DFT results

| Compound | System | Functional | Remark | Core-level Cl 2p3/2 binding-energy shift (relative to Cl bonded to H in gaseous HCl, after adding the adsorbate-free surface's work function) [eV] |
|---|---|---|---|---|
| clean (100)-oriented TiN surface | Cl atom (bonded to W, and to Ti of the surface; one of 4 alike) of intact adsorbed WCl5, areal coverage of 0.86 per square nanometer | RPBE ΔSCF on r²SCAN+rVV10 geometries | not checked against measurements | -5.66 |